{"compound": "AuKRbAs", "space_group": "Ama2", "system": "(110) slab, thickness t = 7.3 Å", "method": "vdW-DF3-opt1", "work function [eV]": 2.7}
{"compound": "sodium ozonide", "space_group": "Imm2", "system": "(010) slab, thickness t = 10.8 Å", "method": "PBEsol", "work function [eV]": 5.4}
{"compound": "In2Sc3Se6", "space_group": "C2/m", "system": "(010) slab, thickness t = 17.3 Å", "method": "HSE06", "work function [eV]": 5.1}
{"compound": "Ru2MoNb3", "space_group": "Cmmm", "system": "(100) slab, thickness t = 8.9 Å", "method": "r2SCAN", "work function [eV]": 4.5}